DFT results

Compound, System, Functional, Remark, Result
adsorbate-free Co(0001), "Cl atom (bonded to 3 Co of the surface) of reacted SiHCl3 (split into Cl2Si (on Co), H (on Co) and Cl (on Co)), coverage 1.19 per nm²", r2SCAN ΔSCF on r2SCAN+rVV10 geometries, "its lab check passed, but had no case like this; other products may be lower", Cl 2p3/2 core-level binding energy relative to E_F (calibrated against one experimental peak) 198.61 eV
the gas-phase reaction Al(CH3CH(CH3)O)(CH3)2 + Si(OH)(OSiH3)3 → Al(OSi(OSiH3)3)(CH3)2 + CH3CH(CH3)OH, second reactant: a molecular model of a lone silanol; surface modeled: silica, PW6B95-D3(BJ)//ωB97X-D3(BJ), "not checked against measurements; the pair has a much lower bound form, so the molecule may stay on the site instead; the new group bends back onto the metal, which a surface may not allow", ΔH_r(T = 298 K) -40.7 kJ mol⁻¹